| Crystal | Symmetry | Method | Calculated band gap Eg [eV] |
|---|---|---|---|
| trigonal Au₄In₃GaO₈ | P-3m1, No. 164 | HSE06 hybrid DFT | 0.94 |